{"formula": "GeSiC2", "sg": "P-6m2", "case": "+1.5% shear strain between [11-20] and [0001]", "xc": "PBE+D3(BJ)", "bulk modulus B [GPa]": 87}
{"formula": "CsAu", "sg": "Pm-3m", "experimental value": "optical gap 2.6 eV (CsCl type, 298 K)", "xc": "HSE06@PBE", "theoretical bandgap [eV]": 0.99}
{"formula": "MgAlSi", "sg": "P4/nmm", "case": "fixed NaAlSi cell", "xc": "DFT-PBEsol", "mean nearest-neighbor separation [Å]": 2.775, "mean distance between the magnesium site and the 13 closest atoms [Å]": 3.289}
{"formula": "Mo2CSi", "sg": "P-6m2", "xc": "PET-OMAD-S (machine-learned potential)", "bulk modulus B [GPa]": 254}